Simulation summary

Calculations on a surface Mo atom (bonded to 10 Mo, and to Cl and Hf of the adsorbate; 0.1 Å below the adsorbate-free surface's top heavy atom) beside reacted HfCp2Cl2 (split into C10H9ClHf (on Mo), H (on Mo) and Cl (on Mo)) on bare Mo(110) slab (coverage 0.89 per nm²) with r²SCAN+rVV10 (remark: other products may be lower) yield a smallest bonded Mo–Mo distance of 2.57 angstrom, a Mo-Mo bond length (max) of 3.23 angstrom, a molybdenum–chlorine bond distance to the adsorbate of 2.66 angstrom and a molybdenum–hafnium bond distance to the adsorbate of 2.84 angstrom.